{"compound": "OH/H-terminated Si(100)-(2×1) (one of each per dimer, all OH on the same side of the dimer row)", "system": "band of the bend of OH bonded to Si (mixed with the motion of the slab's own bonds; 2 modes per cell) at the reacting site before the step O-H* + Hf(NEtMe)4 → O-Hf(NEtMe)3* + HNEtMe, A_cell = 1.2 nm²", "method": "DFT (PBEsol)", "harmonic wavenumber (intensity-weighted mean) [cm-1]": 882}
{"compound": "SiO2(101) (α-cristobalite, 4.9 single silanols/nm²)", "system": "band of the antisymmetric C-H stretch of CH3 bonded to N (the 2nd highest in wavenumber of 3 such; one mode per cell) at the reacting site after the step O-H* + Mo(NtBu)2(NMe2)2 → O-Mo(NtBu)2(NMe2)* + HNMe2, A_cell = 1.6 nm²", "method": "r2SCAN+rVV10", "remark": "such values missed their lab check in r2SCAN+rVV10; the product may have lower forms", "harmonic wavenumber [cm-1]": 3079, "anharmonic wavenumber (Morse estimate) [cm-1]": 2944, "harmonic wavenumber with D in place of H [cm-1]": 2281}